First-principles data

| formula | space group | case | theory | remark | interatomic distance of the most elongated Cd-Te neighbor pair at 20% applied biaxial strain [Å] | interatomic distance of the most elongated Cd-Te neighbor pair at 22% applied biaxial strain [Å] | interatomic distance of the most elongated Cd-Te neighbor pair at 24% applied biaxial strain [Å] | interatomic distance of the most elongated Cd-Te neighbor pair at 25% applied biaxial strain [Å] | interatomic distance of the most elongated Cd-Te neighbor pair at 26% applied biaxial strain [Å] |
|---|---|---|---|---|---|---|---|---|---|
| cadmium telluride (CdTe) | F$\bar{4}$3m | (100) biaxial tension, equal in-plane strains, zero out-of-plane normal stress | DFT-r2SCAN | past the first instability in r2SCAN | 3.011 | 3.040 | 3.069 | 3.080 | 3.090 |